DFT results

DFT (PBEsol) predicts that Cu3AuSn6 (R-3m) has a D(E) averaged from about 0.2 eV below to about 0.2 eV above EF of 0.412 states/eV per atom.